First-principles data

When MgTlO6Br (P312) is calculated with PBEsol, the lowest optical phonon at the zone centre (negative if imaginary) is 71.82 cm⁻¹.
We ran PET-OMat-S (machine-learned potential) on Zr2PdNiSi4 (Pm) and found that its lowest optical phonon at the zone centre (negative if imaginary) is -29.64 cm⁻¹.
We ran Hartree-Fock+SOC on KIrSe2 (P-3m1) and found that its lowest optical phonon at the zone centre (negative if imaginary) is 91.90 cm⁻¹.
When CaLaCd (I4mm) is calculated with PBEsol, the lowest optical phonon at the zone centre (negative if imaginary) is 92.85 cm⁻¹.
We ran PBEsol on In2SnAs (P6_3/mmc) and found that its lowest optical phonon at the zone centre (negative if imaginary) is 34.76 cm⁻¹.
We ran HSE06 on Rh2Sn3Pb (Fmm2) and found that its lowest optical phonon at the zone centre (negative if imaginary) is 85.74 cm⁻¹.
We ran r²SCAN+D3(BJ) on C2Cl4N3P (Cmcm) and found that its lowest optical phonon at the zone centre (negative if imaginary) is 36.71 cm⁻¹.
When MnPd3Zn4 (P4/mmm) is calculated with MACE-MPA-0 (machine-learned potential), the lowest optical phonon at the zone centre (negative if imaginary) is 73.24 cm⁻¹.
When Ta5Hf2 (I4/mmm) is calculated with PET-OMAD-S (machine-learned potential), the lowest optical phonon at the zone centre (negative if imaginary) is 43.99 cm⁻¹.
When CoCu3 (P4/nmm) is calculated with LDA, the lowest optical phonon at the zone centre (negative if imaginary) is 75.43 cm⁻¹.
When C18H10Br2N2O4 (P2_1/c) (at 0.5 GPa) is calculated with r²SCAN+D3(BJ) (remark: doubtful: the cell's symmetry or starting geometry may have kept it from a lower structure), the lowest optical phonon at the zone centre (negative if imaginary) is 29.91 cm⁻¹.
We ran PBEsol on LiScSn2O6 (R3) and found that its lowest optical phonon at the zone centre (negative if imaginary) is 167.1 cm⁻¹, its mean electronic relative permittivity is 4.456, its long-wavelength refractive index (mean over directions) is 2.111 and its birefringence (extraordinary less ordinary index) is -0.042.
We ran r2SCAN on CoIr2In3 (P-3m1) (remark: doubtful) and found that its lowest optical phonon at the zone centre (negative if imaginary) is 80.19 cm⁻¹.
When HfWO4 (C2/m) is calculated with PET-OMat-S (machine-learned potential), the lowest optical phonon at the zone centre (negative if imaginary) is 73.28 cm⁻¹.
When Pd2Cu7Sn3 (Imm2) is calculated with MACE-MPA-0 (machine-learned potential), the lowest optical phonon at the zone centre (negative if imaginary) is 64.48 cm⁻¹.
We ran PBEsol on Ti3Ni4 (I4/mmm) and found that its lowest optical phonon at the zone centre (negative if imaginary) is 109.1 cm⁻¹.
We ran HSE06 on Sc2PBi (P6_3/mmc) and found that its lowest optical phonon at the zone centre (negative if imaginary) is 60.42 cm⁻¹.
We ran GFN1-xTB (tight binding) on GaAl4BP6 (P3m1) and found that its lowest optical phonon at the zone centre (negative if imaginary) is 53.12 cm⁻¹.
We ran MACE-MPA-0 (machine-learned potential) on MnFeNi4 (Pmmm) and found that its lowest optical phonon at the zone centre (negative if imaginary) is 92.36 cm⁻¹.
When Zn4AlGaO7 (P6_3/mmc) is calculated with MACE-MPA-0+D3(BJ) (machine-learned potential), the lowest optical phonon at the zone centre (negative if imaginary) is 25.89 cm⁻¹.
We ran LDA on Y4SeS2 (R-3m) and found that its lowest optical phonon at the zone centre (negative if imaginary) is 69.43 cm⁻¹.
When TiW2Mo3Co7 (R3m) is calculated with PET-OMat-S (machine-learned potential), the lowest optical phonon at the zone centre (negative if imaginary) is 41.85 cm⁻¹.
We ran HSE06 on Au5NiBi (P4/mmm) and found that its lowest optical phonon at the zone centre (negative if imaginary) is 45.43 cm⁻¹.
When Ti2Al7 (Fmmm) is calculated with PBEsol, the lowest optical phonon at the zone centre (negative if imaginary) is 126.7 cm⁻¹.
When PdNiSn (P4/nmm) is calculated with SevenNet-l3i5 (machine-learned potential), the lowest optical phonon at the zone centre (negative if imaginary) is 59.62 cm⁻¹.
We ran PET-OMat-S (machine-learned potential) on Fe4Ni5Pt (Amm2) and found that its lowest optical phonon at the zone centre (negative if imaginary) is 100.8 cm⁻¹.
When SnO2 (P42/mnm) is measured, the electronic permittivity is 4.1 (approximate value) and the refractive index is 2 (at 589 nm). When SnO2 (cassiterite (rutile), P42/mnm) is measured, the size of the birefringence is 0.097 (at 589 nm). When SnO2 (I-42d) is calculated with PBEsol, the lowest optical phonon at the zone centre (negative if imaginary) is 109.4 cm⁻¹, the mean electronic relative permittivity is 3.028, the long-wavelength refractive index (mean over directions) is 1.740 and the birefringence (extraordinary less ordinary index) is 0.001.
We ran PBEsol on Mg4STe3 (P3m1) and found that its lowest optical phonon at the zone centre (negative if imaginary) is 28.36 cm⁻¹.
We ran PET-OMat-S (machine-learned potential) on Zr2Ti2W3N7 (R3m) and found that its lowest optical phonon at the zone centre (negative if imaginary) is 62.41 cm⁻¹.
We ran PBEsol on UCo5Si3 (P4/mmm) and found that its lowest optical phonon at the zone centre (negative if imaginary) is 102.7 cm⁻¹.
When Ba2FePtO6 (Fm-3m) is calculated with SevenNet-0 (machine-learned potential), the lowest optical phonon at the zone centre (negative if imaginary) is 116.2 cm⁻¹.
We ran PBEsol on LaPd4Ag (F-43m) and found that its lowest optical phonon at the zone centre (negative if imaginary) is 61.26 cm⁻¹.